Calculated properties

According to DFT-r2SCAN, Pt2O2F3 in C2/c has a bulk modulus of 121 GPa.
According to r²SCAN + spin-orbit coupling, AlAsS$_4$ in I-4 has a valence-band spin splitting of 13 meV and a spin-splitting energy ΔE (CB) of 0.00 meV.